crystal  space group  method  excess enthalpy over a mechanical mixture of Pnma BaCaGe and Pnma BaMgGe [meV per atom]
Ba2CaMgGe2  Pmc21  GGA-PBEsol  6.387
Ba4Ca3MgGe4  Pm  GGA-PBEsol  5.257